DFT (r2SCAN) run on zinc-blende GaAs [F-43m], Ag on Ga's site (remark: this charge state isn't settled) finished: distance from the Ag atom to its nearest neighbour, As (charge 0) = 2.51 Å, displacement of the Ag atom from the lattice site (charge 0) = 0.02 Å
hybrid DFT (HSE06) run on CuAu-ordered Ga0.5Al0.5As [P-4m2], substitutional silver on the aluminum site, ordered alloy finished: distance from the Ag atom to its nearest neighbour, As (charge +1) = 2.56 Å, displacement of the Ag atom from the lattice site (charge +1) = 0.03 Å, distance from the Ag atom to its nearest neighbour, As (charge -2) = 2.52 Å, displacement of the Ag atom from the lattice site (charge -2) = 0.02 Å